Computed values

AgLiCl$_{2}$(10$\bar{1}$0) surface (#166), d$_{slab}$ = 4.3 Å by PBEsol -> electron affinity (EA) 3.79 eV
Mg$_{2}$Sn$_{3}$O$_{8}$(100) surface (#12), d$_{slab}$ = 4.9 Å by PET-OMAD-S+D3(BJ) (machine-learned potential) -> surface energy γ 0.91 J/m²
Ni2Si (Pnma) by PBE -> electronic density of states near the Fermi level (within about 0.4 eV) 0.424 states/eV per atom
CdSiAs2 (R3m), (11-20) surface, 6.1 Å film by PBE+D3(BJ) -> electronic density of states near the Fermi level (within about 0.2 eV) 0.614 states/eV per atom
Ge4S3Se5 (C2) by PBE -> m$_{e}$* 1.69 m_0
Zr$_{2}$InC MAX phase by r2SCAN -> electronic density of states near the Fermi level (within about 0.4 eV) 0.291 states/eV per atom
In (#229) by r2SCAN+D4 -> electronic density of states near the Fermi level (within about 0.2 eV) 0.454 states/eV per atom, Fermi-surface average of v$_{F}$ 15.68 10⁵ m/s
TiV$_{3}$Co$_{3}$PdSi$_{4}$ (#6) by SevenNet-l3i5 (machine-learned potential) -> atomic volume 12.9 A^3/atom
GaAlP$_{2}$ (#160), V$_{Ga}$[0], 28-site supercell, all Δμ = 0 relative to the elemental phases by MACE-MPA-0 (machine-learned potential) -> defect formation enthalpy ΔH$_{f}$ 2.80 eV
Ba$_{2}$TiSnO$_{6}$ (#225) by r2SCAN0 -> calculated band-gap energy 5.20 eV
Ge2Si7C3 (Cm), In substituting for Ge (4-fold site), 1 in 6 by r2SCAN -> ΔE$_{sub}$ 1.32 eV
cristobalite-type GeO$_{2}$(001) surface (#92), d$_{slab}$ = 5.5 Å by SCAN (remark: doubtful: it includes the strain energy of another functional's geometry) -> surface energy γ 1.67 J/m²
NbAl (#187) by PBE -> electronic density of states near the Fermi level (within about 0.2 eV) 0.673 states/eV per atom, Fermi-surface average of v$_{F}$ 4.791 10⁵ m/s
Zr$_{3}$GeSi$_{2}$N$_{8}$ (#6) by MS2 (remark: doubtful) -> harmonic average of the effective mass of holes over crystal directions 1.550 m_0
Co$_{3}$Ni$_{3}$Sn$_{4}$Te$_{2}$S$_{2}$ (#8) by PBEsol -> avg. distance from S to its 3 NNs 2.149 angstrom, avg. distance from Te to its 3 NNs 2.444 angstrom
alpha-Ga$_{2}$O$_{3}$ (#167), Ge$_{Ga}$, x_Ge = 25% by PBEsol (remark: doubtful) -> total spin magnetic moment of the cell 0.366 μB, largest local spin magnetic moment μ$_{spin}$ 0.095 μB
NbW$_{3}$(010) surface (#65), d$_{slab}$ = 4.5 Å by r2SCAN -> nearest-neighbor distance averaged over all atoms 2.595 angstrom, slab thickness d between the centres of the outermost atoms 2.419 angstrom, min. internuclear distance 2.526 angstrom
NaLiAsPN4 (I-4), S substituting for N, 1 in 16 by r2SCAN -> largest local spin magnetic moment μ$_{spin}$ 0.164 μB
Fe$_{2}$O$_{3}$(0001) surface (#167), d$_{slab}$ = 8.9 Å by PBE+U (remark: doubtful) -> electron affinity (EA) 2.54 eV; vs expt.: Fe2O3 (α, R-3c): electron affinity 4.5 eV
WMoTe$_{4}$ (#31), 2D form, 4-layer slab by r2SCAN+rVV10 -> electron work function 4.71 eV
zinc-blende GaP (F-43m) by LDA -> Hill-averaged Poisson ratio 0.241, aggregate compressional wave velocity V$_{P}$ 6.245 km/s, polycrystalline transverse sound velocity 3.648 km/s, Debye temperature from elastic constants 445.9 K; vs expt.: Poisson's ratio 0.31 (single crystal), longitudinal speed of sound 6.32 km/s (298 K), transverse speed of sound 3.75 km/s, Debye temperature 446 K (300 K)
B$_{2}$AlAsSb$_{2}$ (#156), As$_{i}$[0], 24-site supercell, all Δμ = 0 relative to the elemental phases by r2SCAN (remark: doubtful: it includes the strain energy of another functional's geometry) -> defect formation enthalpy ΔH$_{f}$ 3.85 eV
Ta5Nb2C7 (C2/m) by PBEsol -> heat of formation -0.67 eV/atom
cubic double perovskite Ba$_{2}$YNbO$_{6}$ by r2SCAN -> heat of formation -3.40 eV/atom